Computed values

clean Ru(0001) surface, reaction Ru(cymene)(chd) → C16H21Ru* + H* (by C-H scission; Ru(cymene)(chd) = (1,3-cyclohexadiene)(p-cymene)ruthenium) at a full inhibitor layer of acetic acid (bound by AcOH → C2H3O2* + ½ H2; 7.6 per nm²), less one molecule per cell,, A = 1.57 nm², P = 10 Pa | transition-state theory on r²SCAN+rVV10 (remark: not checked against measurements; with estimated vibrations) | Arrhenius activation energy of the surface reaction starting from the adsorbed state at 250 °C: 1.23 eV | log10 A (s⁻¹), reaction from the adsorbed state, 250 °C: 12.3 | decadic logarithm of the rate coefficient in s⁻¹ for reaction out of the adsorbed state at 250 °C: 0.4 | base-10 logarithm of the reverse rate coefficient in s⁻¹ at 250 °C: 8.9 | log10 of the reactive sticking probability at 250 °C: -14.1
a-HfO₂ (6.7 OH/nm²), reaction O-H* + Ru(EtCp)2 → O-Ru(EtCp)* + EtCpH (Ru(EtCp)2 = bis(ethylcyclopentadienyl)ruthenium) at a full inhibitor layer of 3-hexyne (bound by hexyne + H* → C6H11*; 2.5 per nm²), less one molecule per cell,, A = 1.19 nm², P = 10 Pa | transition-state theory on HSE06-D3(BJ)//r²SCAN+rVV10 (remark: not checked against measurements; crowded by its periodic images; from a constrained structure, not a true saddle; one patch of a glass that a learned potential made; with estimated vibrations) | Arrhenius activation energy of the surface reaction starting from the adsorbed state at 250 °C: 2.64 eV | decadic logarithm of the rate coefficient in s⁻¹ for reaction out of the adsorbed state at 250 °C: -12.9
a-SiO₂ (4.1 OH/nm²), reaction O-H* + Hf(MeCp)2Me2 → O-Hf(MeCp)2Me* + CH4 (Hf(MeCp)2Me2 = dimethylbis(methylcyclopentadienyl)hafnium), A = 1.45 nm², P = 10 Pa | transition-state theory on HSE06-D3(BJ)//r²SCAN+rVV10 (remark: r2SCAN+rVV10 missed its lab check on sticking probabilities; one patch of a glass that a learned potential made; the slab has a lower form) | Arrhenius activation energy of the surface reaction starting from the adsorbed state at 250 °C: 0.57 eV | decadic logarithm of the rate coefficient in s⁻¹ for reaction out of the adsorbed state at 250 °C: 5.7 | base-10 logarithm of the reverse rate coefficient in s⁻¹ at 250 °C: -10.5 | log10 of the reactive sticking probability at 250 °C: -1.1
amorphous Si₃N₄ with 4.3×10¹⁴ cm⁻² NH₂ and 4.3×10¹⁴ cm⁻² NH, reaction N-H* + IiPr → N* and (IiPr·H)* (IiPr = 1,3-diisopropylimidazol-2-ylidene), A = 2.33 nm², P = 10 Pa | transition-state theory on optB88-vdW//r²SCAN+rVV10 (remark: r2SCAN+rVV10 missed its lab check on sticking probabilities; its edge-sharing tetrahedra may be unusually reactive; one patch of a glass that a learned potential made; the slab has a lower form) | Arrhenius activation energy of the surface reaction starting from the adsorbed state at 250 °C: 0.40 eV | decadic logarithm of the rate coefficient in s⁻¹ for reaction out of the adsorbed state at 250 °C: 8.4 | base-10 logarithm of the reverse rate coefficient in s⁻¹ at 250 °C: 11.8 | log10 of the site-normalized forward reaction rate in s⁻¹ at 250 °C, treating the reaction as irreversible: 4.3
clean W(110) surface, reaction Mo(C6H6)2 → C12H11Mo* + H* (by C-H scission) at a full inhibitor layer of aniline (bound by aniline → C6H6N* + ½ H2; 2.0 per nm²), A = 1.48 nm², P = 10 Pa | transition-state theory on rev-vdW-DF2//r²SCAN+rVV10 (remark: not checked against measurements; a spectator ligand has slipped on or left its metal; an unconfirmed saddle; other bonds change too; with estimated vibrations) | Arrhenius activation energy of the surface reaction starting from the adsorbed state at 250 °C: 1.04 eV | decadic logarithm of the rate coefficient in s⁻¹ for reaction out of the adsorbed state at 250 °C: 1.9 | base-10 logarithm of the reverse rate coefficient in s⁻¹ at 250 °C: 10.3
amorphous Al2O3 with 7.2 OH per nm², reaction O-H* + MoO2Cl2 → O-MoO2Cl* + HCl at a full inhibitor layer of butyl(dimethylamino)dimethylsilane (bound by SiMe2(nBu)(NMe2) + H* → SiC6H15* + C2H7N; 2.7 per nm²), less one molecule per cell,, 1.11 nm² cell, gas at 10 Pa | transition-state theory on r²SCAN+rVV10 (remark: not checked against measurements; one patch of a glass that a learned potential made; the reference layer relaxed to a lower form; the slab has a lower form; with estimated vibrations) | Arrhenius activation energy of the surface reaction starting from the adsorbed state at 400 °C: 0.82 eV | log10 A (s⁻¹), reaction from the adsorbed state, 400 °C: 13.2 | decadic logarithm of the rate coefficient in s⁻¹ for reaction out of the adsorbed state at 400 °C: 7.1 | base-10 logarithm of the reverse rate coefficient in s⁻¹ at 400 °C: 9.9 | log10 of the reactive sticking probability at 400 °C: -3.7
bare TiN(100) slab, reaction HfCl4 → HfCl3* + Cl* at a full inhibitor layer of bis(dimethylamino)dimethylsilane (bound by SiMe2(NMe2)2 → SiC4H12N* + C2H6N*; 1.1 per nm²), A = 1.78 nm², P = 10 Pa | transition-state theory on optB88-vdW//r²SCAN+rVV10 (remark: not checked against measurements; its electronic state is in doubt; with estimated vibrations) | Arrhenius activation energy of the surface reaction starting from the adsorbed state at 250 °C: 0.69 eV | decadic logarithm of the rate coefficient in s⁻¹ for reaction out of the adsorbed state at 250 °C: 6.5 | log10 of the site-normalized forward reaction rate in s⁻¹ at 250 °C, treating the reaction as irreversible: 4.1